Calculated properties

| compound | space group | theory | calculated band gap with spin-orbit coupling [eV] |
|---|---|---|---|
| Rb₂U₃Po₆ | C2/m | r²SCAN+rVV10 | 0.00 |
| YSnOSe2 | P4/nmm | r²SCAN+rVV10 | 0.00 |